Computed values

formula & space group & system & functional & remark & result \\
\hline
Rb$_3$K$_3$Ag$_2$O$_2$ & P$\bar{4}$m2, no. 115 & - & SevenNet-0 (machine-learned potential) & without LO-TO splitting & highest optical phonon frequency at Γ 255 cm-1 \\
VNbO$_4$ & Cmmm, no. 65 & biaxially strained by +3.6% in the (001) plane & DFT (PBEsol) & - & longest Nb bond length in the first coordination shell 2.058 Å; strain perpendicular to the (001) plane -2.894 % \\
La$_2$InFeO$_6$ & R$\bar{3}$, no. 148 & - & DFT (r2SCAN) & - & magnetic moment 0.50 Bohr magnetons per atom \\
SiGe & P63/mmc & - & DFT (PBE) & - & mean Fermi velocity ⟨v$_F$⟩ 11.71 10⁵ m/s; ΔE (vs. Cm phase) 326.1 meV atom⁻¹ \\
ZrSi$_2$O$_6$ & C222, no. 21 & +1% [100] uniaxial strain & DFT (PBE) & - & longest O bond length in the first coordination shell 1.633 Å; mean strain normal to the load axis -0.354 % \\
wurtzite MgTe & - & +2.4% [0001] uniaxial strain & DFT (PBE) & - & strain-induced change in total energy 2.629 meV atom⁻¹; stress along the uniaxial loading direction (positive for tension) 1.050 GPa \\
Rh3NdC & #221 & - & DFT (PBEsol) & - & calculated density 10.85 g cm⁻³; mean nearest-neighbor separation 2.243 Å; lattice parameter a 4.144 Å; average distance from the Nd site to its 12 nearest neighbors 2.930 Å \\
KInH$_2$O$_2$ & Amm2, no. 38 & external pressure of 6 GPa & DFT (PBE) & - & cell volume per atom 13.3 Å^3/atom \\